Task: estimate the HSE06 on r2SCAN geometries result for an O atom (bonded to 1 In, 1 Ga and 1 Zn at 1.84 to 2.04 Å) in amorphous InGaZnO4 of low density (4.75 g/cm³) (defect-free, quenched sample 4) (remark: such values missed their lab check; a learned potential made the glass).
Answer: ¹⁷O NMR quadrupolar coupling parameter C_Q 5.17 MHz

Q: What does DFT (PBEsol) give for polar orthorhombic (Pca21) ZrO₂ with Ca on 3.12% of the cation sites and compensating vacancies on 1.56% of the O sites ((001) thin film, in-plane biaxial strain +1%, one Zr₃₁CaO₆₃ quasirandom supercell, homogeneous ferroelectric switching with the path passing through the tetragonal polymorph) (remark: the same calculation in r2SCAN+rVV10 missed its lab check; real films switch at far lower fields)?
A: The theoretical intrinsic coercivity from the steepest slope of the polarization-reversal path, forward is 8.1 MV/cm and the Ec,int from the path's maximum slope, backward direction is 6.1 MV/cm.

Task: estimate the PBE0-D3(BJ) on r2SCAN+rVV10 geometries result for one H2O molecule in fluorinated silicate glass (SiOF) containing 7 at.% F (Si₃₆F₈O₆₈ cell) (at one cell's limiting aperture, a ring window of 8 Si and 8 O atoms, centered 2.32 Å from the closest atom of the undeformed glass, nearest contact H–O 1.85 Å) (remark: not checked against measurements; the glass is a bond-switching model).
Answer: bottleneck energy of the easiest permeation path through the glass, relative to the permeant in vacuum -0.05 eV and activation energy for diffusion, from the most stable site to the top of the easiest path through the glass 0.39 eV

Q: What does hybrid DFT (HSE06) give for interstitial H near the interface of amorphous HfO2 on amorphous InGaZnO4 (5.8 Å into the amorphous InGaZnO4 from interface 2, bonded to 1 O at charge +1, bonded to 1 O at charge -1) (remark: one site in one model; one charge is only metastable; the glass itself may hold the carrier; the H stays a proton, with its electrons on the stack's own atoms; this method missed its lab check; includes rebonding)?
A: The total mass-weighted displacement, +1/-1 is 15.4 amu^½ Å.

Task: estimate the DFT (r2SCAN) result for an O atom (bonded to 1 In, 1 Ga and 1 Zn; 3.90 Å from the defect) at interstitial H (charge +1; as a hydroxyl; nearest metals In at 2.3 Å, In at 2.6 Å, In at 2.7 Å, In at 2.7 Å and Ga at 3.0 Å) in amorphous In-Ga-Zn-O (In:Ga:Zn = 2:2:1) (remark: not checked against measurements; a learned potential made the glass; includes a lasting rearrangement of the glass; without the cell's charged background, about 0.2 eV higher per unit of positive charge; with the core hole its sign may differ).
Answer: O 1s XPS binding energy shift (initial-state approximation) referenced to the mean of all O sites in the defect-free film -0.19 eV and change in the atom's initial-state O 1s binding energy on introducing the defect -0.13 eV

Q: What does ωB97X-D3(BJ) give for gaseous HfCl4 (name: hafnium tetrachloride)?
A: The zero-point energy is 0.131 eV, the lowest harmonic vibrational frequency is 99 1/cm and the highest normal-mode frequency (harmonic) is 406 1/cm.

Q: What does DFT (r2SCAN) give for an O atom (bonded to 3 In and 1 Zn; 3.61 Å from the defect) at an O vacancy holding two H (charge 0; as two H on metals; the missing O was bonded to 2 In and 1 Zn; nearest metals Zn at 1.9 Å, In at 2.0 Å, In at 2.1 Å, In at 3.1 Å and In at 3.4 Å) in indium zinc oxide (amorphous, 1 In per 1 Zn) (remark: not checked against measurements; a learned potential made the glass; includes a lasting rearrangement of the glass; with the core hole its sign may differ)?
A: The O 1s XPS binding energy shift (initial-state approximation) referenced to the mean of all O sites in the defect-free film is -0.06 eV and the change in the atom's initial-state O 1s binding energy on introducing the defect is 0.02 eV.

Task: estimate the r2SCAN + harmonic transition-state theory result for a normal Ge-Ge bond near the interface between nitrided GeO₂ and Ge(001) (1.1 Å into the Ge from interface 2, total charge 0, reaction: Ge-Ge + H2 → Ge-H + H-Ge) (remark: one path at one site in one model; only H's modes are counted; no tunnelling; not checked against measurements).
Answer: forward kinetic isotope effect, kH/kD, at 125 °C 2.9, forward kinetic isotope effect, kH/kD, at 400 °C 2.4, hydrogen/deuterium rate ratio of the back reaction at 125 °C 2.4 and hydrogen/deuterium rate ratio of the back reaction at 400 °C 1.9

Q: What does RPBE//rev-vdW-DF2 give for the reaction Ru(EtCp)(dmpd)* → Ru(EtCp)* + dmpd* on Ru(0001) precovered with 10.1 H per nm² (1.59 nm² cell, dmpd: 2,4-dimethylpentadienyl) (remark: the search may have missed a lower arrangement of the layer; only an estimate, as no saddle converged; the clean surface's value is doubtful; further bonds break past the saddle)?
A: The ΔΔE_TS (covered − clean, each vs. gas phase) is 0.27 eV.

Task: estimate the PBE0-D3(BJ)//ωB97X-D3(BJ) result for the gas-phase electron-impact dissociative ionization e + OsOCl₄ → OsCl₄⁺ + O + 2e (remark: not checked against measurements).
Answer: reaction threshold energy from thermochemistry at 0 K 13.42 eV

Q: What does DFT (PBEsol) give for Mg at the Σ3 (112)[1-10] symmetric tilt grain boundary of bcc Mo (1 solute atom per 0.73 nm²) (remark: only its sign in r2SCAN was checked against measurements)?
A: The Rice-Wang change in work of separation per solute atom, solute at its most stable site on either fracture surface (negative if embrittling) is -1.69 eV.

Task: estimate the one-shot HSE06 on r2SCAN+rVV10 orbitals and geometries result for a freestanding HfO₂ membrane with (-101) faces and 8 cation layers, derived from the monoclinic P21/c polymorph (each surface carrying 5 added H₂O per 35 Å²) (remark: this method missed its lab check; some molecules are loosely bound and turn easily; sensitive to the arrangement of H; the k-mesh can miss a band edge).
Answer: bulk-referenced ionization potential on the side with the higher vacuum level 6.81 eV and ionisation energy I from bulk Ev at the face with lower E_vac 6.70 eV

Task: estimate the hybrid DFT (HSE06) result for a V_Si-V_Ge pair in zinc blende Si₀.₅Ge₀.₅ (F-43m) (an ordered alloy, charge +1, spin 1/2, about Cs symmetry, nucleus: Si with 3 Ge at 2.42 to 2.54 Å, 3.65 Å from the atom with the most spin, mean of 2 alike) (remark: the isotropic part lacks core polarization).
Answer: smallest-magnitude principal value of the ²⁹Si hyperfine tensor -28.6 MHz, median-magnitude eigenvalue of A(²⁹Si) -31.7 MHz and ²⁹Si A-tensor eigenvalue of greatest magnitude -35.3 MHz

Q: What does LAK on r2SCAN geometries give for Ga-doped 3C-SiC (F-43m, 7.6×10²⁰ cm⁻³, 1.56% of C sites substituted) (neutral dopants in a periodic supercell, undoped r2SCAN lattice parameters, without SOC) (remark: not checked against measurements)?
A: The doping-induced valence-band-edge shift ΔEv for the lowest split component (majority spin) is -0.122 eV, the spectral weight carried by the lowest level split from the top of the valence band, for majority spin is 83 %, the doping-induced energy shift of the second-lowest VBM sublevel, majority spin is 1.067 eV and the share of the valence-band-edge spectral weight in its second-lowest split component (majority spin) is 14 %.

Task: estimate the optB88-vdW//r2SCAN+rVV10 result for the reaction [C8H17O3P]H* + RuO4 → [C8H17O3P]ORuO2(OH)* at a full inhibitor layer of octylphosphonic acid (bound by OctPO3H2 + OH* → PC8H18O3* + H2O; 4.1 per nm²), less one molecule per cell, on amorphous SiO₂ surface bearing 4.1 OH groups per nm² (cell footprint 1.45 nm²) (remark: not checked against measurements; one patch of a glass that a learned potential made; the reference layer relaxed to a lower form; the slab has a lower form).
Answer: energy of the adsorbed products relative to the separated reactants -0.94 eV

Q: What does DFT (r2SCAN) give for a Zn atom (bonded to 4 O; 3.31 Å from the defect) at an O vacancy (charge 0; the missing O was bonded to 1 In and 3 Zn; nearest metals In at 1.9 Å, Zn at 2.0 Å, Zn at 2.5 Å, Zn at 2.6 Å and Zn at 3.3 Å) in indium zinc oxide (amorphous, 1 In per 2 Zn) (remark: not checked against measurements; a learned potential made the glass; the structure isn't a minimum in HSE06; includes a lasting rearrangement of the glass; with the core hole its sign may differ)?
A: The Zn 1s XPS binding energy shift (initial-state approximation) referenced to the mean of all Zn sites in the defect-free film is 0.11 eV and the change in the atom's initial-state Zn 1s binding energy on introducing the defect is 0.02 eV.

Task: estimate the ωB97M-V//ωB97X-D3(BJ) result for the gas-phase dissociation GeCl4(NHMe2)⁻ → GeCl3(NHMe2)⁻ (as loosely held pieces) + Cl (remark: not checked against measurements).
Answer: reaction energy for dissociation at 0 K 1.84 eV

Q: What does PBE0-D3(BJ)//ωB97X-D3(BJ) give for the gas-phase dissociative electron attachment e⁻ + SeS → Se⁻ + S (remark: not checked against measurements)?
A: The reaction threshold energy from thermochemistry at 0 K is 1.98 eV.

Q: What does RPBE on rescaled r2SCAN geometries give for I trapped at a vacancy of Sc in Al3Sc (Pm-3m) (I next to 3 Sc and 9 Al, one Al atom moved from its own site to a site of Sc, including the vacancy's formation, I taken from I2 gas, removed Sc referred to the pure element) (remark: not checked against measurements)?
A: The dissolution energy neglecting zero-point vibrations is 5.23 eV and the energy of dissolution (r2SCAN ZPVE included) is 5.24 eV.

Task: estimate the PBEsol + dilute-defect thermodynamics result for Pd2Si (P-62m) (0.2 at.% excess Pd) (remark: the same calculation in r2SCAN missed its lab check on diffusion in compounds; the crystal distorts easily, so it may depend on the cell).
Answer: Ea,eff for V_Pd-mediated diffusion along [001] at 300 °C (formation + migration) 2.58 eV, Ea,eff for V_Si-mediated diffusion along [001] at 300 °C (formation + migration) 0.63 eV, effective activation energy of Pd interstitial diffusion along the c axis at 300 °C (formation + migration) 1.77 eV and effective activation energy of Si interstitial diffusion along the c axis at 300 °C (formation + migration) 1.89 eV

Q: What does HSE06 on r2SCAN geometries give for an O atom (bonded to 1 In and 2 Ga; 3.20 Å from the defect) at interstitial H (charge -1; as H on metal; nearest metals Ga at 1.5 Å, Ga at 3.0 Å, In at 3.0 Å, Ga at 3.1 Å and Ga at 3.2 Å) in amorphous In-Ga oxide (In:Ga = 3:1) (remark: such values missed their lab check; a learned potential made the glass; usually not the lowest form at this charge)?
A: The ¹⁷O NMR quadrupolar coupling parameter C_Q is 5.89 MHz.

Q: What does DFT (r2SCAN) give for a Hf_Si-C_Si pair in beta-Si₃N₄ (defect charge 0, near-Cs geometry, strictly C1)?
A: The shortest C–N bond length at the defect is 1.347 Å and the net μ_spin is 0 μB.

Q: What does ωB97M-V//ωB97X-D3(BJ) give for the gas-phase dissociative ionization e⁻ + PCl2(NHMe) → PCl2 + NHMe⁺ (rearranged) + 2 e⁻ (remark: not checked against measurements)?
A: The reaction threshold energy from thermochemistry at 0 K is 9.30 eV.

Q: What does r2SCAN+rVV10//rev-vdW-DF2 give for the reaction Al(Me-amd)Cl* → AlCl* + Me-amd* on Al-terminated θ-CuAl2(001) (Me-amd: N,N'-dimethylacetamidinate) (remark: this method puts whole depositions too far uphill)?
A: The reaction energy with each species adsorbed separately is 0.51 eV.